Relaxed structures from a DFT study of F on O's site next to interstitial H in Y2O3 (Ia-3)

They can include metastable forms, forms that only their symmetry keeps from distorting, and reference structures, such as a clean host or a free molecule. Many lattices were held, and may come from another functional. Learned potentials proposed many of the starting structures, and made any amorphous part.

A supercell with the defect (1 F, 1 H, 47 O and 32 Y atoms), relaxed in r2SCAN:
81
Lattice="0 10.6089 0 0 0 -10.6089 -10.6089 0 0" pbc="T T T"
Y -5.33 0.009 -10.602
Y -7.963 2.973 -10.607
Y -10.603 5.285 -10.598
Y -5.267 5.323 -10.596
Y -7.955 8.296 -10.592
O -3.802 3.937 -9.561
O -6.819 1.391 -9.55
O -9.101 6.668 -9.538
O -1.517 9.214 -9.478
O -1.052 1.472 -9.258
O -9.541 3.792 -9.23
O -4.241 6.823 -9.249
O -6.366 9.124 -9.215
O -3.941 1.056 -9.107
O -6.672 4.269 -9.117
O -1.363 6.349 -9.128
O -9.254 9.56 -9.131
Y -5.305 2.656 -8.295
Y -0.001 7.961 -8.293
Y -7.631 0.008 -7.974
Y -2.318 0.006 -7.96
Y -8.286 5.299 -7.953
Y -2.999 5.33 -7.986
Y -0.001 2.628 -7.646
Y -5.289 7.964 -7.636
O -9.226 1.062 -6.818
O -1.382 4.266 -6.823
O -6.673 6.365 -6.801
O -3.937 9.567 -6.796
O -6.345 1.492 -6.677
O -4.264 3.818 -6.678
O -1.038 9.112 -6.69
O -9.556 6.804 -6.632
O -1.489 1.391 -6.37
O -3.808 6.679 -6.352
O -9.131 3.941 -6.333
O -6.813 9.239 -6.345
Y -0.084 5.287 -5.384
Y -10.604 0.003 -5.339
Y -5.287 0.004 -5.29
Y -7.955 2.308 -5.306
Y -2.666 2.973 -5.306
Y -5.301 5.307 -5.305
Y -7.933 7.67 -5.339
Y -2.656 8.315 -5.327
O -3.796 1.36 -4.25
O -6.796 3.923 -4.252
O -1.46 6.715 -4.252
O -9.164 9.178 -4.235
O -1.034 3.825 -3.957
O -9.556 1.484 -3.944
O -6.435 6.79 -3.92
O -4.269 9.085 -3.917
O -1.424 9.651 -3.941
O -6.677 1.038 -3.812
O -3.927 4.252 -3.817
F -9.261 6.312 -3.76
Y -5.273 2.617 -2.998
Y -0.187 8.131 -2.886
Y -2.29 5.292 -2.653
Y -8.297 10.6 -2.65
Y -7.535 5.244 -2.59
Y -2.955 10.53 -2.57
Y -10.602 2.651 -2.323
Y -5.328 7.964 -2.296
O -1.394 1.135 -1.524
O -9.208 4.27 -1.52
O -3.911 6.357 -1.523
H -1.467 9.169 -1.457
O -6.698 9.569 -1.489
O -4.263 1.48 -1.368
O -6.325 3.803 -1.374
O -0.982 6.681 -1.4
O -9.483 9.092 -1.383
O -9.132 1.364 -1.058
O -1.486 3.923 -1.046
O -6.789 6.664 -1.03
O -3.944 9.211 -0.99
Y -2.581 7.677 -0.087
Y -0.105 10.516 -0.096
Y -2.652 2.317 -0.005

A supercell with the defect (1 F, 1 H, 47 O and 32 Y atoms), relaxed in HSE06:
81
Lattice="0 10.6089 0 0 0 -10.6089 -10.6089 0 0" pbc="T T T"
Y -5.327 0.009 -10.605
Y -7.964 2.976 -10.604
Y -10.605 5.288 -10.599
Y -5.268 5.325 -10.594
Y -7.955 8.301 -10.592
O -6.815 1.39 -9.55
O -3.806 3.938 -9.561
O -9.105 6.67 -9.538
O -1.514 9.218 -9.48
O -1.055 1.473 -9.255
O -9.544 3.794 -9.23
O -4.244 6.817 -9.245
O -6.364 9.129 -9.215
O -3.939 1.058 -9.11
O -6.675 4.266 -9.117
O -1.364 6.353 -9.13
O -9.25 9.556 -9.132
Y -5.304 2.656 -8.298
Y -0.002 7.963 -8.296
Y -7.627 0.009 -7.975
Y -2.314 0.007 -7.96
Y -8.291 5.3 -7.954
Y -3.002 5.33 -7.987
Y 0 2.626 -7.642
Y -5.289 7.964 -7.634
O -9.225 1.061 -6.814
O -1.383 4.265 -6.821
O -6.676 6.367 -6.8
O -3.936 9.565 -6.795
O -6.347 1.492 -6.677
O -4.261 3.819 -6.68
O -1.041 9.116 -6.691
O -9.555 6.8 -6.633
O -1.483 1.391 -6.369
O -3.811 6.679 -6.355
O -9.136 3.939 -6.336
O -6.811 9.238 -6.345
Y -0.086 5.283 -5.386
Y -10.605 0.001 -5.337
Y -5.286 0.005 -5.29
Y -7.955 2.305 -5.304
Y -2.667 2.976 -5.306
Y -5.301 5.305 -5.306
Y -7.93 7.669 -5.343
Y -2.656 8.316 -5.328
O -3.802 1.363 -4.254
O -6.79 3.921 -4.25
O -1.458 6.713 -4.25
O -9.167 9.177 -4.233
O -1.038 3.826 -3.956
O -9.554 1.48 -3.942
O -6.431 6.788 -3.923
O -4.264 9.087 -3.919
O -1.421 9.64 -3.941
O -6.677 1.039 -3.814
O -3.926 4.25 -3.82
F -9.256 6.308 -3.761
Y -5.272 2.616 -3.001
Y -0.19 8.132 -2.883
Y -2.29 5.292 -2.652
Y -7.526 5.241 -2.587
Y -2.953 10.531 -2.572
Y -8.3 10.599 -2.648
Y -10.601 2.651 -2.319
Y -5.326 7.965 -2.295
O -1.392 1.135 -1.521
O -9.205 4.269 -1.517
O -3.913 6.358 -1.52
H -1.471 9.17 -1.456
O -6.698 9.567 -1.487
O -4.257 1.478 -1.369
O -6.328 3.805 -1.373
O -0.995 6.682 -1.397
O -9.487 9.095 -1.38
O -9.135 1.366 -1.061
O -1.481 3.923 -1.047
O -6.784 6.665 -1.032
O -3.945 9.214 -0.999
Y -2.584 7.679 -0.087
Y -0.105 10.518 -0.094
Y -2.65 2.316 -0.005

A supercell with the defect (1 F, 1 H, 47 O and 32 Y atoms), relaxed in PBEsol:
81
Lattice="0 10.6089 0 0 0 -10.6089 -10.6089 0 0" pbc="T T T"
Y -5.327 0.008 -10.604
Y -7.963 2.98 -10.605
Y -10.605 5.289 -10.598
Y -5.269 5.325 -10.595
Y -7.955 8.304 -10.591
O -3.811 3.936 -9.56
O -6.811 1.391 -9.549
O -9.109 6.671 -9.536
O -1.508 9.215 -9.477
O -1.056 1.47 -9.254
O -9.542 3.798 -9.229
O -4.244 6.814 -9.244
O -6.365 9.131 -9.215
O -3.937 1.059 -9.115
O -6.677 4.265 -9.123
O -1.367 6.353 -9.133
O -9.249 9.555 -9.135
Y -5.305 2.656 -8.302
Y -0.001 7.962 -8.298
Y -7.624 0.008 -7.974
Y -2.311 0.007 -7.96
Y -8.294 5.3 -7.953
Y -3.007 5.331 -7.987
Y 0 2.627 -7.639
Y -5.29 7.963 -7.63
O -9.223 1.063 -6.811
O -1.386 4.264 -6.817
O -6.677 6.366 -6.796
O -3.935 9.564 -6.793
O -6.348 1.485 -6.68
O -4.262 3.823 -6.682
O -1.041 9.12 -6.69
O -9.555 6.797 -6.635
O -1.48 1.391 -6.371
O -3.816 6.681 -6.355
O -9.14 3.936 -6.337
O -6.807 9.234 -6.347
Y -0.087 5.283 -5.387
Y -10.604 0.001 -5.337
Y -5.286 0.004 -5.29
Y -7.954 2.302 -5.306
Y -2.668 2.979 -5.307
Y -5.302 5.306 -5.306
Y -7.931 7.664 -5.341
Y -2.657 8.319 -5.328
O -3.805 1.364 -4.255
O -6.785 3.918 -4.25
O -1.457 6.715 -4.248
O -9.17 9.176 -4.231
O -1.039 3.828 -3.956
O -9.552 1.478 -3.942
O -6.433 6.785 -3.921
O -4.263 9.093 -3.916
O -1.424 9.642 -3.939
O -6.678 1.038 -3.818
O -3.924 4.25 -3.824
F -9.253 6.301 -3.772
Y -5.272 2.616 -3.005
Y -0.191 8.136 -2.887
Y -2.287 5.293 -2.654
Y -7.526 5.24 -2.588
Y -2.958 10.53 -2.569
Y -8.302 10.601 -2.649
Y -10.601 2.651 -2.316
Y -5.326 7.964 -2.293
O -1.395 1.137 -1.515
O -9.205 4.269 -1.511
O -3.91 6.359 -1.516
O -6.698 9.566 -1.483
O -4.257 1.473 -1.372
O -6.327 3.809 -1.376
O -0.995 6.686 -1.398
O -9.485 9.101 -1.382
H -1.465 9.177 -1.45
O -9.138 1.367 -1.063
O -1.478 3.924 -1.049
O -6.783 6.666 -1.032
O -3.941 9.211 -0.999
Y -2.58 7.674 -0.087
Y -0.105 10.516 -0.096
Y -2.651 2.313 -0.005

A supercell with the defect (1 F, 1 H, 47 O and 32 Y atoms), relaxed in RPBE:
81
Lattice="0 10.6089 0 0 0 -10.6089 -10.6089 0 0" pbc="T T T"
Y -5.329 0.01 -10.603
Y -7.964 2.972 -10.607
Y -10.603 5.285 -10.597
Y -5.267 5.324 -10.596
Y -7.953 8.296 -10.59
O -6.824 1.387 -9.554
O -3.797 3.94 -9.566
O -9.095 6.666 -9.541
O -1.523 9.216 -9.48
O -1.046 1.479 -9.262
O -4.245 6.829 -9.252
O -9.545 3.785 -9.232
O -6.36 9.119 -9.217
O -3.942 1.053 -9.101
O -6.67 4.273 -9.11
O -1.36 6.344 -9.12
O -9.256 9.566 -9.125
Y -5.305 2.657 -8.294
Y 0 7.961 -8.292
Y -7.631 0.008 -7.975
Y -2.317 0.008 -7.959
Y -8.286 5.299 -7.951
Y -3.001 5.331 -7.987
Y -0.001 2.627 -7.647
Y -5.289 7.963 -7.637
O -9.226 1.059 -6.824
O -1.381 4.269 -6.833
O -6.671 6.361 -6.808
O -3.94 9.571 -6.805
O -6.34 1.499 -6.674
O -4.268 3.811 -6.676
O -1.033 9.106 -6.687
O -9.561 6.811 -6.628
O -1.492 1.388 -6.366
O -9.127 3.944 -6.326
O -3.802 6.676 -6.348
O -6.819 9.243 -6.34
Y -0.09 5.287 -5.39
Y -10.6 0.002 -5.34
Y -5.286 0.005 -5.29
Y -7.954 2.31 -5.306
Y -2.668 2.971 -5.306
Y -5.301 5.308 -5.304
Y -7.932 7.672 -5.339
Y -2.657 8.314 -5.329
O -3.791 1.356 -4.256
O -6.799 3.925 -4.257
O -1.471 6.713 -4.256
O -9.159 9.181 -4.237
O -1.031 3.816 -3.962
O -9.558 1.491 -3.946
O -6.43 6.797 -3.922
O -4.273 9.077 -3.921
O -1.423 9.657 -3.937
O -6.674 1.033 -3.805
O -3.929 4.256 -3.81
F -9.268 6.302 -3.745
Y -5.272 2.616 -2.999
Y -0.192 8.136 -2.884
Y -2.292 5.292 -2.654
Y -8.296 10.6 -2.65
Y -7.531 5.24 -2.587
Y -2.955 10.529 -2.568
Y -10.599 2.653 -2.325
Y -5.328 7.963 -2.298
O -1.393 1.135 -1.532
O -9.21 4.274 -1.525
O -3.915 6.351 -1.531
H -1.467 9.172 -1.455
O -6.693 9.574 -1.496
O -4.265 1.486 -1.365
O -6.322 3.796 -1.372
O -0.982 6.688 -1.396
O -9.484 9.082 -1.381
O -9.129 1.36 -1.053
O -1.491 3.927 -1.041
O -6.795 6.661 -1.024
O -3.937 9.213 -0.987
Y -2.578 7.678 -0.09
Y -0.107 10.514 -0.099
Y -2.651 2.319 -0.005
